Au2In6Sn(10-10) surface (P-3m1), 8.0 Å film; DFT-r2SCAN; surface formation energy: 0.61 J/m2
Mo3Se4 (R-3), B substituting for Se (3-fold site), 1 in 16; vdW-DF-cx; calculated gap between the highest occupied and lowest unoccupied levels: 0.000 eV
Na2TiO3(001) surface (C2/c), 7.5 Å film; LAK (remark: doubtful: it includes the strain energy of another functional's geometry); surface formation energy: 1.15 J/m2
2Ha-tantalum diselenide, Pt-for-Ta substitution, 1 in 8; DFT (LDA) (remark: doubtful: the cells may differ in a second way, such as a distortion that only some of them made, so their differences needn't come from the stated change); density of states N(E) averaged over approximately EF ± 0.4 eV: 0.449 states/eV per atom
SrMg5Y4 (P4/mmm), Lu substituting for Y (next to 8 Mg and 6 Y), 1 in 16; DFT-PBEsol; energy of substitution: 0.19 eV
Li6Ac2AsP3 (Cm); DFT-r2SCAN; cell volume per atom: 19.5 Å³ per atom
Ca2AuGa(010) surface (Amm2), 6.1 Å film; DFT-r2SCAN; work function φ: 3.20 eV
B11 TiAg (P4/nmm); optB88-vdW; density of states N(E) averaged over approximately EF ± 0.4 eV: 0.612 states/eV per atom
SrAg2Te2 (I4/mmm), neutral Te vacancy, 25-atom cell, from the pure elements; DFT-r2SCAN; formation enthalpy: 1.90 eV
In2Ga2AlN5 (Cm); DFT-r2SCAN; E_form: -0.57 eV per atom
NaS (I4/mmm); BLYP; conduction-band effective mass: 0.57 m_0
Sr2Zn2GeSn (P-6m2); MACE-MPA-0 (machine-learned potential); lowest optical phonon frequency at Γ (imaginary shown as negative): 44.07 cm⁻¹
MgCdS2 (P3m1), neutral Cd-on-Mg antisite (site 2 of 2), 32-atom cell; revM06; calculated max. energy gap near EF: 4.226 eV; calculated gap between the highest occupied and lowest unoccupied levels: 4.226 eV
MnPtRhPd6 (Cm); mBEEF (remark: not the ground state; doubtful: it includes the strain energy of another functional's geometry); E_form: -0.16 eV per atom
tribarium silicate (I4/mcm), Au-for-Si substitution, 1 in 4; vdW-DF-C09 (remark: doubtful: it includes the strain energy of another functional's geometry); energy of substitution: 11.02 eV
CaZn2Al2 (I4/mmm), (100) surface, 8.2 Å film; HISS; calculated bandgap: 0.00 eV
TiPt4Se10 (P-3m1), neutral vacant Pt site (site 1 of 2), 45-atom cell, from the pure elements; DFT-r2SCAN (remark: doubtful: it includes the strain energy of another functional's geometry); formation enthalpy: 3.39 eV
CrTaC2(110) surface (P4/mmm), 10.8 Å film; r²SCAN+SOC; density of states N(E) averaged over approximately EF ± 0.2 eV: 0.364 states/eV per atom; largest single-site spin moment (m_max): 2.632 Bohr magnetons; largest orbital moment magnitude on any atom: 0.016 Bohr magnetons
Sc4Rh2CuZn(10-10) surface (R-3m), 6.6 Å film; DFT-r2SCAN; density of states N(E) averaged over approximately EF ± 0.2 eV: 0.731 states/eV per atom
Ba2HgAsSb (P21/m); DFT-HSE06; calculated Eg^dir: 0.749 eV; hole effective mass mh* harmonically averaged over directions: 0.152 m_0
CsNaPH (P3m1), Ge substituting for P, 11.1% Ge; DFT-HSE06; net spin magnetization integrated over the cell: 1 Bohr magnetons; largest single-site spin moment (m_max): 0.065 Bohr magnetons
SrCo3Ge2 (P6/mmm), As-for-Ge substitution, 1 in 12; DFT (LDA); density of states N(E) averaged over approximately EF ± 0.4 eV: 0.982 states/eV per atom
Ba2Au4Ga3Sn (P-4m2), neutral vacant Ga site (4-fold site), 30-atom cell, from the pure elements; DFT-PBEsol; formation enthalpy: 0.74 eV
CaRuGa2(100) surface (Pnma), 11.0 Å film; DFT-HSE06; density of states N(E) averaged over approximately EF ± 0.2 eV: 0.310 states/eV per atom